DFT results

- cubic Ga6Rh7Zr4 (Im-3m): r²SCAN plasma frequency ω_p 3.03 eV, √⟨v_F²⟩ 2.57 ×10⁵ m/s, ρ_0 × λ 14.7 ×10⁻¹⁶ Ω m²
- KNi2S2 (I4/mmm): r²SCAN magnitude of the Ni quadrupole coupling constant 11.0 MHz, highest ν_NQR(Ni) 5.50 MHz, main component V_zz of the EFG tensor at S -2.90 ×10²¹ V/m², sulfur electric field gradient (EFG) asymmetry parameter 0.00, magnitude of the S quadrupole coupling constant 4.87 MHz, highest ν_NQR(S) 2.44 MHz
- hexagonal Ge2IrRhZn4 (P-6m2): r²SCAN imaginary part of the interband dielectric function at 3 eV 13, imaginary part of the interband dielectric function at 5 eV 12
- cubic AsCu3 (Pm-3m): r²SCAN formation energy from the elements 0.0 eV/atom [measured: AsCu3 (phase not stated): formation enthalpy -2.8 kcal/mol (298 K)]
- CoIn2IO8 (Cmmm): r²SCAN Co-site μ_spin magnitude (incl. SOC) 2.85 μB
- trigonal GeNi3Zn2 (P-3m1): r²SCAN Ni 3d contribution to N(E_F) in states per eV per Ni atom 0.61, Zn 3d contribution to N(E_F) in states per eV per Zn atom 0.011, Ge 4s contribution to N(E_F) in states per eV per Ge atom 0.059, Ge 4p contribution to N(E_F) in states per eV per Ge atom 0.40
- tetragonal Al3FeRh4 (P4/mmm): r²SCAN fractional change in magnetic moment per fractional change in volume 0.42, B 215 GPa
- orthorhombic PtSnTb (Pnma): r²SCAN ε_1 at 633 nm 0.57, Im(ε) at 633 nm 14
- monoclinic RbSe4TeTl (Cm): r²SCAN+rVV10 calculated band gap 0.9 eV
- K4Au3I (R-3m): r²SCAN number of electrons in occupied 3p states per K atom 6.0, centroid of the occupied K 3p PDOS (E_VBM = 0) -14.32 eV, number of electrons in occupied 5d states per Au atom 9.9, centroid of the occupied Au 5d PDOS (E_VBM = 0) -2.61 eV, number of electrons in occupied 5p states per I atom 5.7, centroid of the occupied I 5p PDOS (E_VBM = 0) -3.04 eV
- rhombohedral F6PRb (R-3m): r²SCAN with spin–orbit coupling valence-band spin splitting 0.00 meV, spin-splitting coefficient α_VB 0.00 eV Å, conduction band spin-splitting energy 0.00 meV, linear spin-splitting coefficient of the conduction band 0.00 eV Å
- orthorhombic F4LuRb (Cmcm): r²SCAN m*_h,a 25 m₀, b-axis hole effective mass 29 m₀
- monoclinic Cs2Se6Y2Zr (C2/m): r²SCAN+rVV10 elastic constant C46 6.5 GPa
- Fe3Ni8 (C2/m): r²SCAN fractional change in magnetic moment per fractional change in volume 0.58, B 206 GPa
- orthorhombic AgFO2 (C2221): r²SCAN ΔE_hull 69 meV per atom, atomization energy per atom 2.88 eV/atom, crystal density 4.57 g/cm^3
- orthorhombic KNiVO4·H2O (Pmn21): r²SCAN+U magnitude of the Ni quadrupole coupling constant 5.45 MHz, highest ν_NQR(Ni) 2.78 MHz, main component V_zz of the EFG tensor at V -1.91 ×10²¹ V/m², vanadium electric field gradient (EFG) asymmetry parameter 0.59, magnitude of the V quadrupole coupling constant 2.40 MHz, highest ν_NQR(V) 0.495 MHz